Computed values

We ran r2SCAN+D3(BJ) on trigonal Hf4 N6 Ti1 Zr1 (P3) and found that its D(E) averaged from about 0.4 eV below to about 0.4 eV above E_F is 0.265 states/eV per atom.
When an Au-for-Hf substitution (4-fold site) in tetragonal Hf3 Si2 (P4/mbm) (1-in-24 replacement) is calculated with DFT (PBEsol), the D(E) averaged from about 0.4 eV below to about 0.4 eV above E_F is 0.602 states/eV per atom.
We ran DFT-LDA on orthorhombic S3 Sc4 (Cmmm) and found that its D(E) averaged from about 0.4 eV below to about 0.4 eV above E_F is 0.571 states/eV per atom.
When orthorhombic Hf1 In6 Rh4 Sc5 (Amm2) is calculated with OFR2, the D(E) averaged from about 0.4 eV below to about 0.4 eV above E_F is 0.590 states/eV per atom.
When a Mg-for-In substitution (site 1 of 2) in tetragonal In3 Sc12 Sn1 (P4/mmm) (1-in-6 replacement) is calculated with r2SCAN meta-GGA, the D(E) averaged from about 0.4 eV below to about 0.4 eV above E_F is 1.443 states/eV per atom.
We ran BEEF-vdW on Ti3Se5Te (P31m) and found that its D(E) averaged from about 0.4 eV below to about 0.4 eV above E_F is 0.435 states/eV per atom.
We ran r2SCAN meta-GGA on a neutral native Fe interstitial in skutterudite EuFe₄Sb₁₂ (34-atom host supercell) (remark: not the ground state; doubtful) and found that its D(E) averaged from about 0.4 eV below to about 0.4 eV above E_F is 0.455 states/eV per atom, its spin polarisation in the vicinity of the Fermi level is 59.30 %, its net spin magnetisation per cell is 18 μ_B and its highest spin magnetic moment among all atomic sites is 6.974 μ_B.
When the neutral Se vacancy in trigonal Fe1 Hf6 Se2 (P31m) (27-atom host supercell) is calculated with r2SCAN meta-GGA, the D(E) averaged from about 0.4 eV below to about 0.4 eV above E_F is 0.740 states/eV per atom.
When tetragonal Al3 Sc12 Zr1 (P4/mmm) is calculated with r2SCAN meta-GGA, the D(E) averaged from about 0.4 eV below to about 0.4 eV above E_F is 1.251 states/eV per atom.
We ran vdW-DF-cx on Ni3Si (Pm-3m) and found that its D(E) averaged from about 0.4 eV below to about 0.4 eV above E_F is 0.628 states/eV per atom.
When substitutional Re in Ir (6.25% Re substitution) is calculated with BLYP, the D(E) averaged from about 0.4 eV below to about 0.4 eV above E_F is 1.046 states/eV per atom.
When a neutral native Cr interstitial in cubic Cr1 Ga6 La2 (Fm3̄m) (36-atom host supercell) is calculated with DFT (PBEsol) (remark: not the ground state; doubtful), the D(E) averaged from about 0.4 eV below to about 0.4 eV above E_F is 0.486 states/eV per atom, the spin polarisation in the vicinity of the Fermi level is 9.35 %, the net spin magnetisation per cell is 5.579 μ_B and the highest spin magnetic moment among all atomic sites is 2.027 μ_B.
When orthorhombic Ag1 Ir1 Mo5 Ti1 (Pmm2) is calculated with HSEsol, the D(E) averaged from about 0.4 eV below to about 0.4 eV above E_F is 0.714 states/eV per atom.
When tetragonal Al4 Ba2 Ga3 Ge1 (P4̄m2) is calculated with r2SCAN meta-GGA (remark: doubtful), the D(E) averaged from about 0.4 eV below to about 0.4 eV above E_F is 0.201 states/eV per atom.
We ran r2SCAN+SOC on a neutral Cu-on-Nb antisite (3-fold site) in trigonal C1 Cu1 Nb2 S2 (P3m1) (24-atom host supercell) and found that its D(E) averaged from about 0.4 eV below to about 0.4 eV above E_F is 0.311 states/eV per atom.
When a neutral Pt vacancy (next to 4 Mg and 8 Pt) in MgPt6Sn (P4/mmm) (32-atom cell) is calculated with r2SCAN+rVV10, the D(E) averaged from about 0.4 eV below to about 0.4 eV above E_F is 0.600 states/eV per atom.
When the neutral Ni vacancy (next to 8 Ni and 2 P) in monoclinic Hf1 Ni11 P1 (C2/m) (26-atom host supercell) is calculated with DFT (PBEsol), the D(E) averaged from about 0.4 eV below to about 0.4 eV above E_F is 1.377 states/eV per atom.
When a Zr-for-La substitution in tetragonal Al3 Ir1 La1 (I4mm) (1-in-5 replacement) is calculated with OFR2, the D(E) averaged from about 0.4 eV below to about 0.4 eV above E_F is 0.553 states/eV per atom.
When a Ti-for-Zr substitution (site 3 of 4) in tetragonal C2 Hf1 N3 Zr4 (I4mm) (1-in-20 replacement) is calculated with HSE06 hybrid DFT, the D(E) averaged from about 0.4 eV below to about 0.4 eV above E_F is 0.216 states/eV per atom.
We ran MVS on a vanadium-for-Ti substitution in trigonal Hf1 Si1 Ti1 (P31m) (1-in-9 replacement) and found that its D(E) averaged from about 0.4 eV below to about 0.4 eV above E_F is 0.474 states/eV per atom.
We ran HSE06 hybrid DFT on the neutral La vacancy in tetragonal Cr1 Ir3 La2 P4 (P4̄m2) (30-atom host supercell) (remark: not the ground state) and found that its D(E) averaged from about 0.4 eV below to about 0.4 eV above E_F is 0.306 states/eV per atom, its spin polarisation in the vicinity of the Fermi level is -0.88 % and its highest spin magnetic moment among all atomic sites is 3.304 μ_B.
We ran DFT-LDA on Cr2C (I4/mcm) and found that its D(E) averaged from about 0.4 eV below to about 0.4 eV above E_F is 0.893 states/eV per atom.
When a neutral Ga interstitial in InGa4PSb4 (R3m) (30-atom cell) is calculated with r2SCAN meta-GGA, the D(E) averaged from about 0.4 eV below to about 0.4 eV above E_F is 0.176 states/eV per atom.
We ran r2SCAN meta-GGA on TiFe6Sn6 (P6/mmm) (remark: not the ground state) and found that its D(E) averaged from about 0.4 eV below to about 0.4 eV above E_F is 0.445 states/eV per atom, its spin polarisation in the vicinity of the Fermi level is -25.08 % and its highest spin magnetic moment among all atomic sites is 2.659 μ_B.